DFT results

compound & symmetry & system & theory & remark & result \\
\hline
Ba2CrNbO6 & P63/mmc & - & r²SCAN+U & - & energy above hull 0.0 meV/atom; density 6.35 g/cm³ \\
MoCr2MnAl2 & P4mm & (100) surface, ending in half a plane of CrMnAl over MoCrAl & r2SCAN meta-GGA & - & work function 4.06 eV \\
wurtzite GaN & P63mc & Fe on Ga's site next to P on N's site & HSE06 hybrid DFT & - & binding energy (positive if they attract) (Fe_Ga(0) + P_N(+1) → Fe_Ga–P_N(+1)) 0.89 eV; binding energy (positive if they attract) (Fe_Ga(0) + P_N(0) → Fe_Ga–P_N(0)) 0.13 eV; binding energy (positive if they attract) (Fe_Ga(-1) + P_N(0) → Fe_Ga–P_N(-1)) 0.27 eV \\
Bi5Y6Se (10-1) surface & C2/m & terminated by Bi5Y6Se over Bi5Y6Se & r²SCAN+rVV10 & - & outer atoms move out from slab middle (Y) -0.18 Å; outer atoms move out from slab middle (Bi) 0.22 Å; outer atoms move out from slab middle (Se) -0.11 Å \\
Ba3BPS7 & Pnma & neutral point defect Vac_P, P-rich chemical potentials & r²SCAN+rVV10 & - & formation energy 3.69 eV \\
cassiterite (SnO2) & - & (Sb_Sn–In_Sn) defect complex & PBE0 & - & binding energy (positive if they attract) (In_Sn(0) + Sb_Sn(+1) → In_Sn–Sb_Sn(+1)) 0.26 eV; binding energy (positive if they attract) (In_Sn(-1) + Sb_Sn(+1) → In_Sn–Sb_Sn(0)) 0.53 eV \\
wurtzite MgSe & P6_3mc & point defect Mg_i & r²SCAN+rVV10 with HSE06 band edges & further charges may be stable & unpaired electrons (charge +2) 0.00; unpaired electrons (charge +1) 1 \\
Ag2SO3 & P2_1/c & - & r²SCAN with HSE06 band edges & only lower bounds & p type limit above valence band 0.14 eV; n type limit below conduction band 2.21 eV \\
InZn2AgTe4 & I-42m & point defect Vac_Te & DD-RSH-CAM & - & transition level above valence band (+2/0) 0.44 eV; transition level below conduction band (+2/0) 1.45 eV; transition level above valence band (0/-2) 1.63 eV; transition level below conduction band (0/-2) 0.26 eV \\
Cu3Sb0.625As0.375S4 & I-42m & randomly substituted solid solution & HSE06 hybrid DFT & - & gaps to the conduction edge at other points (zone-boundary point k = (0.5, 0.5, 0.5)) 0.80 eV \\
BeCdSi2P4 & I-4 & (110) surface, ending in P over BeSi, from the bulk band edges & r2SCAN meta-GGA & - & electron affinity 4.23 eV \\
Nb2BaO6 & Pbam & oxygen vacancy (Vac_O) diffusion, ion charge: -2, path: the easiest & HSE06 on a learned potential's paths & - & migration barrier 0.51 eV \\